DFT results

Formula & Symmetry & Case & Functional & Result \\
\hline
Si5CGe4 & I-4m2 & +2% biaxial strain in the (001) plane & PET-OMAD-S (machine-learned potential) & energy relative to the unstrained cell 6.898 meV/atom; mean in-plane stress, positive in tension 2.897 GPa \\
CdAlS$_{2}$Cl & P2/m, monoclinic & - & DFT-PBE & hole mass (harmonic mean over directions) 0.863 m_e \\
MoSeTe & R3m, rhombohedral & - & r²SCAN+rVV10 & volume 23.1 Å³ per atom \\
Cu$_{3}$PS$_{4}$ & Pmn2$_{1}$, orthorhombic & shear strain of +4.5% between the [100] and [001] directions & DFT-PBEsol & lowest optical phonon at the zone centre (negative if imaginary) 65.56 cm⁻¹ \\